{"compound": "L12 Pt3Ge", "space_group": "Pm-3m", "method": "r2SCAN", "magnetic moment per atom [μB/atom]": 0.00}
{"compound": "Cd8GeSi8Sb15", "space_group": "C2", "method": "HSEsol", "magnetic moment per atom [μB/atom]": 0.00}
{"compound": "Sc2Pt4Al3", "space_group": "Cmce", "method": "r2SCAN", "magnetic moment per atom [μB/atom]": 0.00}
{"compound": "Cu2CdGeTe2Se2", "space_group": "C2", "method": "r²SCAN+rVV10", "magnetic moment per atom [μB/atom]": 0.00}
{"compound": "SrSe2O5", "space_group": "P-1", "method": "r2SCAN", "magnetic moment per atom [μB/atom]": 0.00}
{"compound": "Hf4CoAg", "space_group": "F-43m", "method": "r2SCAN", "remark": "the magnetic order is undecided", "magnetic moment per atom [μB/atom]": 0.03}
{"compound": "Li2SiOS2", "space_group": "Cmc21", "method": "HSE06", "magnetic moment per atom [μB/atom]": 0.00}
{"compound": "Er3CuGeS7", "space_group": "P63", "method": "r²SCAN+rVV10", "remark": "4f moments left out", "magnetic moment per atom [μB/atom]": 0.00}